Simulation summary

| crystal | symmetry | case | method | N(E) within ~0.2 eV of EF [states/eV per atom] |
|---|---|---|---|---|
| AlB2-type zirconium boride | P6/mmm, hexagonal | +3.6% strain applied along the [11-20] axis | DFT (LDA) | 0.110 |